Simulation summary

Formula & System & Theory & Remark & Strongest-binding-site segregation energy, relative to the most stable site in bulk Cu (negative if bound) [eV] \\
\hline
S at the Σ11 (113)[1-10] STGB in fcc Cu & 1.18 solute atoms per nm² & r2SCAN & this method missed its lab check & -0.38 \\